{"formula": "amorphous CaMgSi2O6", "case": "reaction Ca-O + H2 → Ca-H + H-O of one molecule with one Ca-O bond, at one 2.24 Å bond picked for a low transition state, with the attacked Ca bonded to 5 O, and the leaving O to 1 Si, 1 Mg and 1 Ca at angles of 99° and 107° to the bond", "xc": "r²SCAN+rVV10", "remark": "a learned potential made the glass; other bonds change too", "zero-point vibrational energy correction for the pre-reactive complex with respect to the separated molecule and glass [eV]": 0.14}
{"formula": "amorphous As2Se3 network", "case": "reaction As-Se + H2 → As-H + H-Se of one molecule with one As-Se bond, for one representative 2.45 Å As–Se bond, attacked As coordinated by 3 Se, leaving Se by 2 As, As–Se–As angle 85°", "xc": "r²SCAN+rVV10", "remark": "a learned potential made the glass", "zero-point vibrational energy correction for the pre-reactive complex with respect to the separated molecule and glass [eV]": 0.12, "zero-point energy correction to the transition-state energy relative to the free gas and the empty glass [eV]": 0.07, "zero-point energy correction to the reaction energy (relative to the free gas and the empty glass) [eV]": 0.14}
{"formula": "P-doped silica glass (PSG, atomic P/Si = 1/8, Si32P4O74 supercell)", "case": "reaction Si-O + H2S → Si-SH + H-O of one molecule with one Si-O bond, for one 1.63 Å Si–O bond chosen for its low-energy transition state, attacked Si coordinated by 4 O, leaving O by 2 Si, Si–O–Si angle 127°", "xc": "r²SCAN+rVV10", "remark": "the glass is a bond-switching model", "zero-point vibrational energy correction for the pre-reactive complex with respect to the separated molecule and glass [eV]": 0.07, "zero-point energy correction to the transition-state energy relative to the free gas and the empty glass [eV]": -0.01, "zero-point energy correction to the reaction energy (relative to the free gas and the empty glass) [eV]": 0.14}
{"formula": "amorphous Si:H at 10 at.% H concentration (cell composition H12Si108)", "case": "reaction Si-Si + H2S → Si-SH + H-Si of one molecule with one Si-Si bond, selected typical bond: 2.41 Å, target Si coordination: 4 Si, leaving Si coordination: 4 Si, angles to the bond at the leaving atom: 90°, 107°, 118°", "xc": "r²SCAN+rVV10", "remark": "a learned potential made the glass; some cells of the glass have a lower form", "zero-point vibrational energy correction for the pre-reactive complex with respect to the separated molecule and glass [eV]": 0.05, "zero-point energy correction to the transition-state energy relative to the free gas and the empty glass [eV]": -0.05, "zero-point energy correction to the reaction energy (relative to the free gas and the empty glass) [eV]": 0.06}
{"formula": "silicon-rich hydrogenated amorphous silicon nitride (SiN:H) with 13% H (modelled as Si52N56H16)", "case": "reaction Si-Si + H2 → Si-H + H-Si of one molecule with one Si-Si bond, at one 2.37 Å bond picked as typical, with the attacked Si bonded to 2 N and 2 Si, and the leaving Si to 1 H, 2 N and 1 Si at angles of 100°, 114° and 119° to the bond", "xc": "r²SCAN+rVV10", "remark": "the glass is a bond-switching model", "zero-point vibrational energy correction for the pre-reactive complex with respect to the separated molecule and glass [eV]": 0.06, "zero-point energy correction to the reaction energy (relative to the free gas and the empty glass) [eV]": 0.19}
{"formula": "borophosphosilicate glass with three B and two P to 14 Si (modelled as Si28B6P4O75)", "case": "reaction Si-O + H2S → Si-SH + H-O of one molecule with one Si-O bond, at one 1.62 Å bond picked as typical, with the attacked Si bonded to 4 O, and the leaving O to 2 Si at an angle of 143° to the bond", "xc": "r²SCAN+rVV10", "remark": "the glass is a bond-switching model", "zero-point vibrational energy correction for the pre-reactive complex with respect to the separated molecule and glass [eV]": 0.09, "zero-point energy correction to the reaction energy (relative to the free gas and the empty glass) [eV]": 0.15}
{"formula": "amorphous ZrSiO4 network", "case": "reaction Si-O + H2 → Si-H + H-O of one molecule with one Si-O bond, for cleavage of one typical Si–O bond of length 1.65 Å, Si center bound to 4 O, departing O bound to 1 Si and 2 Zr, angles at O of 98° and 139° to the bond", "xc": "r²SCAN+rVV10", "remark": "a learned potential made the glass", "zero-point vibrational energy correction for the pre-reactive complex with respect to the separated molecule and glass [eV]": 0.16}
{"formula": "amorphous Zr2Al2O7", "case": "reaction Zr-O + NH3 → Zr-NH2 + H-O of one molecule with one Zr-O bond, at one 2.02 Å bond picked as typical, with the attacked Zr bonded to 7 O, and the leaving O to 1 Al and 2 Zr at angles of 106° and 121° to the bond", "xc": "r²SCAN+rVV10", "remark": "a learned potential made the glass; other bonds change too; includes a lasting rearrangement of the glass", "zero-point vibrational energy correction for the pre-reactive complex with respect to the separated molecule and glass [eV]": 0.12}